Formula & Symmetry & System & Theory & d_min(Ag–Te), q = +1 [Å] \\
\hline
trigonal Te & P3121 & interstitial Ag & DD-RSH-CAM & 2.84 \\